With vdW-DF-cx, we obtain for millerite (NiS) (space group R3m, no. 160) a spin moment at the Ni site of 0.00 Bohr magnetons. As measured, NiS (NiAs type, P63/mmc) has an ordered moment of 1.7 μB (for Ni, low-temperature phase, approximate).